We ran GGA-PBEsol on the (112̄0) face of rhombohedral HfTiC (space group R3m) (4.7 Å film) and found that its mean NN distance is 2.079 Å, its slab thickness d between the centres of the outermost atoms is 3.150 Å and its minimum nearest-neighbour distance is 2.007 Å. We ran SevenNet-l3i5 (machine-learned potential) on V_Ga⁰ in rhombohedral InGaAsSb (space group R3m) (28-atom cell, from the pure elements) and found that its E_form is 1.2 eV. When the (101̄0) face of hexagonal ZrN (space group P6₃/mmc) (5.5 Å film) is calculated with r²SCAN, the density of electronic states g(E) within roughly 0.2 eV on either side of the Fermi level is 0.350 states/eV per atom. When a sheet of Ni2SbTe2 (space group P63/mmc) (2 layers) is calculated with r2SCAN+rVV10, the density of electronic states g(E) within roughly 0.2 eV on either side of the Fermi level is 0.455 states/eV per atom. When orthorhombic PAsO₄ (space group Pnma) is calculated with r2SCAN+D3(BJ), the hole conductivity effective mass (directional harmonic mean) is 3.458 m₀. We ran GGA-PBE on tetragonal Lu₂TaNbO₈ (space group I4̄m2) and found that its volume is 14 Å^3/atom. When monoclinic Lu₃AlO₆ (space group Cm) is calculated with GGA-PBEsol, the average distance d_avg from Lu to the 4 nearest atoms is 2.180 Å. When tetragonal Hf₂GeSiO₈ (space group I4̄) is calculated with MACE-MPA-0 (machine-learned potential), the elastic constant C44 is 76.53 GPa, the highest Gamma-point phonon wavenumber of the calculated cell is 805.3 cm⁻¹, the Poisson's ratio (Voigt–Reuss–Hill average) is 0.311, the speed of sound (longitudinal, polycrystalline) is 6.669 km/s, the vt (polycrystal) is 3.494 km/s and the Debye temperature derived from elastic moduli is 535.5 K. We ran r²SCAN on monoclinic TaW (space group C2/m) and found that its density of electronic states g(E) within roughly 0.2 eV on either side of the Fermi level is 0.647 states/eV per atom. We ran GGA-PBEsol on the (112̄0) face of trigonal CuZnO₂ (space group P3m1) (9.6 Å film) and found that its theoretical band-gap energy is 0.0 eV. We ran HSE06@PBE on tetragonal Hf₃ZrO₈ (space group I4̄2m) and found that its theoretical largest gap near EF is 6.449 eV and its theoretical gap between the highest occupied and lowest unoccupied levels is 6.449 eV. When Sn_V in t-LaVO₄ (1 in 6) is calculated with r2SCAN+rVV10, the max. atomic spin moment ms is 0.117 μB.